First-principles data

With r2SCAN, we obtain for the C-C pair (Cᵢ–Cᵢ) in diamond cubic Si (charge -1, C2h symmetry, local vibrational mode: the 4th highest of 5) a harmonic frequency ω of 712 cm⁻¹, a wavenumber ν̃ in the harmonic approximation with both defect C atoms labelled with C-13 instead of C-12 of 693 cm⁻¹ and a wavenumber ν̃ in the harmonic approximation (Si-30 replacing one Si-28 atom 1.81 Å away from the defect's C) of 708 cm⁻¹.
With r2SCAN+rVV10, we obtain for a gain peak (mostly the O-C stretch of CH3 bonded to O) in the infrared difference spectrum (after less before, reacting groups only, field normal to the surface, 20 cm-1 line width) of the step O-H* + Hf(OMe)4 → O-Hf(OMe)3* + MeOH on α-cristobalite SiO₂(101) surface with 4.9 single silanol groups per nm² (1.6 nm² cell) (remark: such values missed their lab check in r2SCAN+rVV10; the product may have lower forms) a harmonic frequency ω of 1213 cm⁻¹.